DFT results

crystal; symmetry; case; functional; remark; result
bulk HfF4; C2/c; etch reaction HfF4(s) + 4 H2(g) → HfH4(g) + 4 HF(g); HSE06-D3(BJ)//r2SCAN+rVV10; only r2SCAN+rVV10 has a lab check's verdict; overall reaction energy per atom removed 11.19 eV
hydroxylated α-Al2O3(0001), with 15.3 bridging OH per nm²; -; "band of the bend of OH bonded to two Al (the higher in wavenumber of 2 such; 4 modes per cell) at the reacting site before the step O-H* + Hf(OMe)4 → O-Hf(OMe)3* + MeOH, 1.4 nm² cell"; r2SCAN+rVV10; such values missed their lab check in r2SCAN+rVV10; "harmonic wavenumber (intensity-weighted mean) 941 cm-1; harmonic wavenumber with D in place of H 708 cm-1"
aqueous [MoCl3(H2O)3]; -; octahedral, quartet; B3LYP-D4/C-PCM with no outer waters; -; "O-H bond length of the most positive H 0.973 Å; zero-point energy 202.8 kJ/mol; coordination number of Mo 6"
Al1 N1; -; P_N center, charge-neutral; DFT (r2SCAN); -; displacement of P from the lattice site 0.03 Å
amorphous InGaZnO4; -; "O atom (bonded to 1 In, 1 Ga and 2 Zn; 3.70 Å from the defect) at interstitial H (charge -1; as H on metal; nearest metals Zn at 1.7 Å, In at 1.9 Å, Zn at 2.4 Å, In at 3.1 Å and Ga at 3.5 Å)"; DFT (r2SCAN); "not checked against measurements; a learned potential made the glass; usually not the lowest form at this charge; without the cell's charged background, about 0.2 eV higher per unit of positive charge; with the core hole its sign may differ"; "initial-state O 1s binding-energy shift (relative to its element's mean in the defect-free film) 0.21 eV; initial-state O 1s binding-energy shift (relative to the same atom without the defect) -0.16 eV"
vacuum-separated HfO2 (011) slab containing 8 cation planes and constructed from the non-centrosymmetric orthorhombic structure (space group Pca2_1); -; polar along c, peroxide formed by adding 1 O to each face of the 37 Å² cell; r2SCAN+rVV10; "not checked against measurements; it may have no barrier to the lower form; only metastable"; "change from the bulk in the spacing between cation layers 1 and 2 (counted from the polarization's positive face) -26.7 %; change from the bulk in the spacing between cation layers 2 and 3 (counted from the polarization's positive face) 15.5 %; change from the bulk in the spacing between cation layers 3 and 4 (counted from the polarization's positive face) -3.5 %; change from the bulk in the spacing between cation layers 4 and 5 (counted from the polarization's positive face) 4.2 %; change from the bulk in the spacing between cation layers 5 and 6 (counted from the polarization's positive face) -5.1 %; change from the bulk in the spacing between cation layers 6 and 7 (counted from the polarization's positive face) 24.4 %"
bare (110) face of tungsten; -; "reaction HfCp2Cl2 → Hf(C5H5)2Cl* + Cl* (HfCp2Cl2 = dichlorobis(cyclopentadienyl)hafnium) at a full inhibitor layer of acetylacetone (enol) (bound by Hacac → C5H7O2* + ½ H2; 2.7 per nm²), in-plane cell area 1.48 nm²"; r2SCAN+rVV10; "other bonds change too; the inhibitors move aside, over an unknown barrier"; "Bader charge of the reacting W atom at the transition state 0.33 e; Bader charge of the reacting Hf atom at the transition state 1.97 e; Bader charge of the reacting Cl atom at the transition state -0.69 e"
clean NiSi(010) surface (indexed in Pnma with b as the shortest axis); -; Ge atom (bonded to 3 H, and to 2 Ni of the surface) of intact adsorbed GeH4, 0.89 nm⁻² coverage; PBEsol ΔSCF on r2SCAN+rVV10 geometries; "its lab check passed, but had no case like this; the thin slab distorts; the surface is metastable, as it has a lower form; partly dissociated, with a bond stretched by over 18%; a 3p hole stands in for the 3d one; at best metastable, as a reacted form is lower"; core-level Ge 3d5/2 binding energy (from the Fermi level, calibrated to one measured line) 29.90 eV
rutile TiO2 with 2 Ti replaced by Sc and 1 oxygen vacancy in a supercell of 8 formula units; -; most stable configuration found, (110)-oriented film coherently strained on MoO2, Cm symmetry, ideal rutile axes with a ≤ b; DFT (PBEsol); "the same calculation in r2SCAN+rVV10 missed its lab check; for one orientation of the dopants; r2SCAN+rVV10 missed a lab check of how strain shifts anatase's soft mode; undoped rutile TiO2 comes out much too soft"; "soft-mode frequency along a 172 cm-1; soft-mode frequency along b 172 cm-1; soft-mode frequency along c 351 cm-1; soft-mode share of the ionic permittivity along a 0.32; soft-mode share of the ionic permittivity along b 0.33; soft-mode share of the ionic permittivity along c 0.59"
Mg1 O1; -; vacancy on Mg's site, q = -2, defect density 1×10²⁰ cm⁻³, without phonon-carrier scattering; PBEsol (partly with r2SCAN force constants) + T-matrix and Boltzmann transport; "the same calculation in r2SCAN missed its lab check on dopants that give free carriers; the defect's scattering is probably a little low; the change in the bonds probably reaches beyond the atoms calculated; a lower structure may have been missed; this charge state may not be the stable one"; "lattice thermal conductivity at 200 K 61.9 W/(m K); lattice thermal conductivity at 400 K 31.8 W/(m K); lattice thermal conductivity at 600 K 21.1 W/(m K)"
zinc-blende SiGe; F-43m; N on Si's site, an ordered alloy, charge 0, spin 1/2, about Td symmetry, nucleus: Ge with 1 N at 2.13 Å and 3 Si at 2.44 Å, with the most spin, mean of 4 alike; r2SCAN on HSE06 geometries; -; net spin on the atom (in its Voronoi cell) 0.092 electrons
the reaction CH3C(C)CCH2* → CH3CC* + CH2C* on Ru/Si-terminated CsCl-type RuSi(110); -; -; optB88-vdW//rev-vdW-DF2; the same calculation in rev-vdW-DF2 missed its lab check; activation barrier from the adsorbed reactant 1.16 eV